Task: estimate the DFT (PBEsol) result for Fe_4 on the (101) surface of α-cristobalite SiO$_2$ bearing 4.9 F atoms per nm² (most stable configuration found, no reaction with the surface) (remark: the same calculation in r2SCAN+rVV10 missed its lab check; rests on an intact structure that is metastable against reacting with the surface).
Answer: binding energy per atom against isolated adatoms (positive if bound) 2.71 eV, energy to detach one atom as an isolated adatom 3.91 eV, energy per atom relative to the bulk metal 2.85 eV, binding energy per atom against free atoms (positive if bound) 2.80 eV and energy to split into adsorbed clusters of 2 and 2 atoms 3.90 eV

Q: What does DFT (PBEsol) give for Co_6 cluster on the hydroxylated ($\bar{1}$11) surface of monoclinic HfO$_2$ with 2.3 nm⁻² terminal OH and 2.3 nm⁻² bridging OH (most stable configuration found, no reaction with the surface) (remark: the same calculation in r2SCAN+rVV10 missed its lab check; rests on an intact structure that is metastable against reacting with the surface)?
A: The binding energy per atom against isolated adatoms (positive if bound) is 0.93 eV, the energy to detach one atom as an isolated adatom is 1.00 eV, the energy per atom relative to the bulk metal is 2.02 eV, the binding energy per atom against free atoms (positive if bound) is 3.80 eV, the energy to split into adsorbed clusters of 4 and 2 atoms is 1.99 eV and the energy to split into adsorbed clusters of 3 and 3 atoms is 1.90 eV.

Q: What does DFT (PBEsol) give for a 2-atom Al cluster on monolayer 1T-HfS2 (lowest form found, unreacted with the surface) (remark: the same calculation in r2SCAN+rVV10 missed its lab check)?
A: The binding energy per atom against isolated adatoms (positive if bound) is -0.08 eV, the energy to detach one atom as an isolated adatom is -0.15 eV, the energy per atom relative to the bulk metal is 1.03 eV and the binding energy per atom against free atoms (positive if bound) is 2.78 eV.

Q: What does DFT (PBEsol) give for a cluster of 5 Au atoms on a MoSe$_2$ monolayer (most stable configuration found, no reaction with the surface) (remark: the same calculation in r2SCAN+rVV10 missed its lab check)?
A: The binding energy per atom against isolated adatoms (positive if bound) is 1.24 eV, the energy to detach one atom as an isolated adatom is 1.37 eV, the energy per atom relative to the bulk metal is 1.39 eV, the binding energy per atom against free atoms (positive if bound) is 2.34 eV and the energy to split into adsorbed clusters of 3 and 2 atoms is 1.57 eV.